Computed values

Si-terminated hexagonal MoSi2(10-11) with adsorbed CH2CHC / RPBE//rev-vdW-DF2 (remark: the same calculation in rev-vdW-DF2 missed its lab check) / formation energy (against CH4(g) and H2(g)): 4.08 eV
diamond cubic silicon, Ga_Si–Fe_i center, charge 0, spin 3/2, about C3v symmetry, nucleus: Si with 4 Si at 2.35 to 2.36 Å, 4.58 Å from the atom with the most spin, mean of 3 alike / DFT-HSE06 / net spin on the atom (in its Voronoi cell): 0.005 electrons / net s spin on the atom (in its PAW sphere): 0.001 electrons / net p spin on the atom (in its PAW sphere): 0.003 electrons
tetragonal (P42/nmc) ZrO2 with Ce on 25% of the cation sites, stress-free, one quasi-random Zr24Ce8O64 cell / r2SCAN+rVV10 (remark: this method missed its lab check) / mean static permittivity (at fixed strain): 44.3 / lowest principal static permittivity (at fixed strain): 23.6 / middle principal static permittivity (at fixed strain): 51.0 / highest principal static permittivity (at fixed strain): 58.3
pair of bare Cu(111) and, as its reference, amorphous HfO2 with 6.7 OH/nm², initial uptake of tetrakis(tert-butoxo)hafnium after the inhibitor butanethiol (100 Pa; a layer with a one-molecule gap in each cell wherever it stays), p_precursor = 10 Pa / transition-state theory on r2SCAN+rVV10 (no better than guessing on published processes) (remark: this method missed its lab check on sticking probabilities; first steps on ideal surfaces, not a film's selectivity; one patch of a glass that a learned potential made; this approach missed its lab check on selectivity; uptake on Cu(111) may be too high; uptake on HfO2 is rough) / log10 of the uptake rate on Cu(111) over that on HfO2 (150 °C): -27.4 / log10 of the uptake rate on Cu(111) over that on HfO2 (250 °C): -21.9